## Cd2Sn2S3Se [Cm]
r2SCAN meta-GGA results
cell volume per atom: 25.1 Å³/atom

## Nb3CrC4 [Pm-3m], -1% biaxial strain in the (001) plane
PET-OMat-S (machine-learned potential) results
cell volume per atom: 10.8 Å³/atom